| formula | system | functional | remark | Mo 3d5/2 binding energy (referenced to the Fermi level, calibrated to one measured line) [eV] | Mo 3d5/2 core-level shift with respect to the substrate line [eV] |
|---|---|---|---|---|---|
| bare Mo(110) slab | surface Mo atom (bonded to 10 Mo, and to S of the adsorbate; level with the adsorbate-free surface's top heavy atom; one of 3 alike) beside reacted HexSH (split into C6H13S (on Mo) and H (on Mo)), coverage 0.89 per nm² | RPBE ΔSCF on r²SCAN+rVV10 geometries | its lab check passed, but had no case like this; other products may be lower | 227.70 | -0.19 |